Simulation summary

According to HSE06, Hf2WO4(PO4)2 in Pbcn has a calculated E_g (direct) of 5.45 eV, a calculated E_g^SOC of 5.43 eV and a calculated lowest direct energy gap with spin–orbit effects of 5.43 eV. At the r2SCAN level, orthorhombic Ga3Sr2Ge4 in Cmce shows a ħω_p (intraband, unscreened) of 3.92 eV, a minimum unscreened plasma energy over polarizations of 2.53 eV, a lowest plasmon energy ħω_pl of 13.65 eV, a −Re(ε)/Im(ε) at a wavelength of 633 nm of 0.31, a solar energy absorption of an opaque layer of 34 % and a luminous transmittance of a 10 nm thick film of 18 %.